CuBe2AlSe4 (space group Pc) by DFT (r2SCAN) => minimum direct band gap in r2SCAN (starting point of the model) 2.56 eV